{"compound": "ErCu4In", "space_group": "F-43m", "method": "PBEsol", "density of electronic states g(E) within roughly 0.2 eV on either side of the Fermi level [states/eV per atom]": 1.291, "electron spin polarization in an energy window around EF [%]": -77.57}
{"compound": "Pt2Al3", "space_group": "P-3m1", "method": "HSE06", "V/N [Å3/atom]": 15.9}